TeSe in P6$_{3}$mc
functional: PBEsol
ΔH$_{f}$: 0.35 eV per atom

CaAuAs in P6$_{3}$/mmc
functional: rSCAN
remark: doubtful: it includes the strain energy of another functional's geometry
ΔH$_{f}$: -0.98 eV per atom

K2Mn2Ge2O7 in P-31m
functional: PBE+U
ΔH$_{f}$: -2.11 eV per atom

Mo3Ni2Si in Fd-3m
functional: PBE
ΔH$_{f}$: -0.24 eV per atom

iron monoboride in Pnma, FM spin arrangement
functional: PBEsol
ΔH$_{f}$: -0.45 eV per atom
measured: FeB (Pnma): formation enthalpy -71.13 kJ/mol (298 K)

TaNbRu2 in P4/mmm
functional: r2SCAN
ΔH$_{f}$: -0.31 eV per atom

FeCoPdNi in Pmmm
functional: SevenNet-0 (machine-learned potential)
ΔH$_{f}$: 0.03 eV per atom

Mg$_{2}$GeTiO$_{6}$ in Cc
functional: SevenNet-l3i5+D3(BJ) (machine-learned potential)
ΔH$_{f}$: -2.55 eV per atom

NiPdGeSi in Pmn2$_{1}$
functional: r2SCAN
ΔH$_{f}$: -0.37 eV per atom

Zr$_{4}$AlN$_{3}$ in P6$_{3}$/mmc
functional: PET-MAD-S 1.6 (machine-learned potential)
ΔH$_{f}$: -1.60 eV per atom

InAlO$_{3}$ in R3c
functional: PBEsol
ΔH$_{f}$: -2.31 eV per atom

Pd$_{2}$Au$_{3}$In$_{2}$Sb$_{3}$ in P2/m
functional: PBE
remark: doubtful: it includes the strain energy of another functional's geometry
ΔH$_{f}$: -0.06 eV per atom

BaZrTe$_{3}$ in P6$_{3}$/mmc
functional: PW91
remark: doubtful: it includes the strain energy of another functional's geometry
ΔH$_{f}$: -1.25 eV per atom

TiSi2C3 in P3m1
functional: vdW-DF2
remark: doubtful: it includes the strain energy of another functional's geometry
ΔH$_{f}$: 0.39 eV per atom

Pb$_{2}$CoCdO$_{4}$ in P4/mmm
functional: r2SCAN
remark: doubtful: it includes the strain energy of another functional's geometry
ΔH$_{f}$: -0.91 eV per atom

TiMo$_{2}$N$_{3}$ in P$\bar{6}$m2
functional: RPBE
remark: doubtful: it includes the strain energy of another functional's geometry
ΔH$_{f}$: -0.56 eV per atom

h-MgO in P63/mmc
functional: PBE+D3(BJ)
ΔH$_{f}$: -2.65 eV per atom
measured: MgO (fcc, Fm-3m): formation enthalpy -143.84 kcal/mol (298 K)

VTiC$_{2}$ in P$\bar{6}$m2
functional: PBE
ΔH$_{f}$: -0.55 eV per atom

NaI$_{3}$ in I4/mmm
functional: vdW-DF
ΔH$_{f}$: -0.95 eV per atom

RuAlN in P4/nmm
functional: BLYP
remark: doubtful: it includes the strain energy of another functional's geometry
ΔH$_{f}$: 0.23 eV per atom

GeAs$_{2}$S$_{2}$Te$_{2}$ in Imm2
functional: r2SCAN
ΔH$_{f}$: 0.05 eV per atom

ordered Sn$_{0.625}$Si$_{0.375}$ in P$\bar{4}$3m
functional: PBE
ΔH$_{f}$: 0.14 eV per atom

ZrVSi$_{2}$ in Immm
functional: PBEsol
ΔH$_{f}$: -0.41 eV per atom

K$_{4}$ZnSb$_{2}$ in C222$_{1}$
functional: PBEsol
ΔH$_{f}$: -0.40 eV per atom

FeNi$_{4}$W$_{3}$O$_{16}$ in C2
functional: PBE+U
ΔH$_{f}$: -1.65 eV per atom

AuScF$_{4}$ in Cmmm
functional: r2SCAN+D3(BJ)
ΔH$_{f}$: -2.81 eV per atom

ordered Sn$_{0.2}$Si$_{0.8}$C in R3m
functional: PET-OMAD-S (machine-learned potential)
ΔH$_{f}$: 0.04 eV per atom

VSn$_{2}$S$_{2}$Se$_{4}$ in Cm
functional: PBE+D3(BJ)
ΔH$_{f}$: -0.46 eV per atom

Ru2PtNiSi4 in Pm
functional: PW91
remark: doubtful: it includes the strain energy of another functional's geometry
ΔH$_{f}$: -0.61 eV per atom

ordered Sn$_{0.125}$Si$_{0.875}$ in Cm
functional: rSCAN
remark: doubtful: it includes the strain energy of another functional's geometry
ΔH$_{f}$: 0.10 eV per atom

TlGaF$_{4}$ in I$\bar{4}$m2
functional: PET-MAD-S 1.6 (machine-learned potential)
ΔH$_{f}$: -2.52 eV per atom

GaAlP2 in R3m
functional: PET-OMAD-S (machine-learned potential)
ΔH$_{f}$: -0.48 eV per atom